Calculated properties

* magnesium oxide (Fm-3m, #225), H-Na pair (H_i–Na_Mg), charge -1, spin 1/2, about C3v symmetry, nucleus: Na with 1 H at 1.84 Å and 6 O at 2.18 to 2.30 Å, part of the defect, 1.84 Å from the atom with the most spin: PBEsol on HSE06 geometries (remark: this charge is never the stable one) ²³Na quadrupolar coupling constant CQ -0.89 MHz, spin-up minus spin-down electron count in the atom's Voronoi cell 0.003 electrons